DFT results

crystal & system & method & remark & Gibbs free energy of activation ΔG‡ at 25 °C for the greatest climb from the reactants or any previously reached minimum [kJ mol⁻¹] & log₁₀(k_TST/s⁻¹) per bond (pure H₂O, 25 °C) \\
\hline
reaction Si(SiH3)F2-SiH3 + H2O (Si-Si cleavage, aqueous, Si cluster model) & associative pathway in pure water, 4 extra explicit H2O & ωB97M-V/C-PCM//B3LYP-D4 & this method missed its lab check & 87.4 & -2.5 \\